C46H26Br6N8O12 [P-1], at 3 GPa; HSE06+D3(BJ); calculated band gap: 2.19 eV
scheelite-type RbReO4, ε_biax = +3% in the (100) plane; HSE06; calculated band gap: 5.82 eV